{"compound": "Σ3 (112)[1-10] STGB in fcc Cu", "method": "r2SCAN", "remark": "not checked against measurements", "work of separation from the relaxed surface energies of the pristine crystal [J/m^2]": 2.92, "perfect-crystal cleavage energy for the planes of the boundary [J/m^2]": 3.59}